Computed values

A surface W atom (bonded to 10 W, and to S and F of the adsorbate; level with the adsorbate-free surface's top heavy atom) beside reacted SF6 (split into FS (on W) and 5 × F (on W)) on pristine W(110) (areal coverage of 0.88 per square nanometer) was studied in r²SCAN+rVV10 (remark: other products may be lower), where its shortest bond length W-W equals 2.68 Å, its longest bond length W-W equals 3.18 Å, its bond length W-S (to the adsorbate) equals 2.41 Å and its bond length W-F (to the adsorbate) equals 2.43 Å.